At the GGA-PBE level, a (111) thin film of intermetallic LiZn (roughly 14 Å in thickness, outermost Li sites occupied by Pd) shows an electron work function of 4.6 eV.
At the GGA-PBE level, the (101) surface plane of copper oxide (CuO) in P4_2/mmc (t_film = 10.3 Å) shows an electron work function of 5.5 eV. Experiment gives CuO (C2/c) a work function of 5.34 eV (photoelectric threshold of semiconductor, surface possibly not fully clean).
According to r²SCAN, the (100) surface plane of iron arsenide (FeAs2) in Pnnm (t_film = 10.5 Å) has an electron work function of 4.9 eV.
According to GGA-PBEsol, the fcc Co(001) surface (t_film = 6.9 Å) has an electron work function of 4.7 eV. Experiment gives Co (fcc, Fm-3m) a work function of 5 eV.
At the LDA level, the AlBNSb(11-20) surface in R3m (t_film = 10.2 Å) shows an electron work function of 4.3 eV.
According to GGA-PBE, the (010) surface plane of barium aluminum arsenide (Ba2AlAs) in Amm2 (t_film = 10.2 Å) has an electron work function of 2.7 eV.
According to GGA-PBEsol, the (001) surface plane of titanium nitride (TiN) (t_film = 8.5 Å) has an electron work function of 3.0 eV. When TiN (Fm-3m) is measured, the work function is 4.7 eV.
According to GGA-PBEsol, the 1H-AlCaSi(11-20) surface (t_film = 6.3 Å) has an electron work function of 4.0 eV.